Calculations on CsGaP (space group Immm) with MGGAC yield a calculated band gap of 0.19 eV.

With r²SCAN-L, we obtain for Nb4ScLu3Si4 (space group I4mm) a calculated band gap of 0.00 eV.